Computed values

According to PBEsol, CdSbSnBr (Pmmn) has a density of states within about 0.2 eV of the Fermi level of 0.273 states/eV per atom.
According to PBE+D3(BJ), WSnSeTe3 (P3m1) has a density of states within about 0.2 eV of the Fermi level of 0.360 states/eV per atom.
According to LDA (VWN), Cu (Fm-3m) has a density of states within about 0.2 eV of the Fermi level of 0.306 states/eV per atom and a mean Fermi velocity of 10.84 10⁵ m/s.
At the LDA level, intermetallic CoCuAl (F-43m) shows a density of states within about 0.2 eV of the Fermi level of 0.908 states/eV per atom, a mean Fermi velocity of 2.790 10⁵ m/s and a largest spin moment on one atom of 0.002 μB.
According to r2SCAN, PbGeH8 (Amm2) has a density of states within about 0.2 eV of the Fermi level of 0.140 states/eV per atom.
At the r²SCAN+rVV10 level, intermetallic HfZr2In (Fm-3m) shows a density of states within about 0.2 eV of the Fermi level of 1.454 states/eV per atom and a mean Fermi velocity of 2.247 10⁵ m/s.
According to LDA, WMo (Cmme) (-2% biaxial strain in the (010) plane) has a density of states within about 0.2 eV of the Fermi level of 0.539 states/eV per atom and a mean Fermi velocity of 7.288 10⁵ m/s.
At the LAK level, CsCl-type BeNi (-0.8% biaxial strain in the (001) plane) shows a density of states within about 0.2 eV of the Fermi level of 0.424 states/eV per atom, a mean Fermi velocity of 4.657 10⁵ m/s, an energy relative to the unstrained cell of 0.374 meV/atom and a mean in-plane stress, positive in tension of -1.143 GPa.
According to PW91, rhodium metal (Fm-3m) has a density of states within about 0.2 eV of the Fermi level of 1.396 states/eV per atom and a mean Fermi velocity of 5.793 10⁵ m/s.
According to SCAN, intermetallic TiRuPb (P-62m) (at 2 GPa) has a density of states within about 0.2 eV of the Fermi level of 0.596 states/eV per atom.
According to PBEsol, B2 CoAl (Pm-3m) has a density of states within about 0.2 eV of the Fermi level of 0.400 states/eV per atom, a Drude plasma energy (mean over directions) of 4.009 eV and a resistivity times mean free path, ρλ (mean over directions) of 17.18 10⁻¹⁶ Ω m².
At the PBE+D2 level, intermetallic MnFe2Pd (Pmmm) (on the lattice of MnFe2Ni) (remark: doubtful) shows a density of states within about 0.2 eV of the Fermi level of 0.908 states/eV per atom, a mean Fermi velocity of 3.115 10⁵ m/s, a spin polarisation near the Fermi level of -2.72 % and a largest spin moment on one atom of 2.100 μB.
At the PBE level, ZrVSiGe (Pmm2) shows a density of states within about 0.2 eV of the Fermi level of 0.559 states/eV per atom.
According to RPBE, Hf3Ru2 (P63/m) (remark: doubtful) has a density of states within about 0.2 eV of the Fermi level of 0.765 states/eV per atom.
At the PBE level, yttrium chromium manganese oxide (Y2CrMnO6) (P-6m2) (+2.4% biaxial strain in the (10-10) plane, other dimensions held) shows a density of states within about 0.2 eV of the Fermi level of 0.239 states/eV per atom, a spin polarisation near the Fermi level of 100 %, a largest spin moment on one atom of 3.639 μB, an energy relative to the unstrained cell of 15.11 meV/atom and a mean in-plane stress, positive in tension of 7.910 GPa.
At the r2SCAN level, Sn2Ge3Pb3 (P3m1) (remark: doubtful) shows a density of states within about 0.2 eV of the Fermi level of 0.185 states/eV per atom.
According to LAK, intermetallic MgAu3 (Cmmm) (remark: doubtful) has a density of states within about 0.2 eV of the Fermi level of 0.320 states/eV per atom and a mean Fermi velocity of 10.38 10⁵ m/s.
According to LDA, Tl2SbBi (P4/mmm) (on the lattice of In2SbBi) has a density of states within about 0.2 eV of the Fermi level of 0.489 states/eV per atom.
At the LDA level, intermetallic AgInSn2 (P-6m2) (remark: doubtful) shows a density of states within about 0.2 eV of the Fermi level of 0.445 states/eV per atom.
At the PBEsol level, tetragonal WSi2 (I4/mmm) (+2% uniaxial strain along [001], other dimensions held) shows a density of states within about 0.2 eV of the Fermi level of 0.103 states/eV per atom, an energy relative to the unstrained cell of 8.645 meV/atom and a uniaxial stress, positive in tension of 10.18 GPa.
According to PBEsol, La2Mn2I (P-6m2) has a density of states within about 0.2 eV of the Fermi level of 1.075 states/eV per atom.
According to PBEsol, rutile ruthenium(IV) oxide (at 3 GPa) has a density of states within about 0.2 eV of the Fermi level of 0.560 states/eV per atom.
At the PBEsol level, Nb2TiO6 (P-3m1) (remark: doubtful) shows a density of states within about 0.2 eV of the Fermi level of 0.958 states/eV per atom and a spin polarisation near the Fermi level of 4.12 %.
At the PBE level, nickel monoaluminide (R-3m) shows a density of states within about 0.2 eV of the Fermi level of 0.392 states/eV per atom and a mean Fermi velocity of 6.403 10⁵ m/s.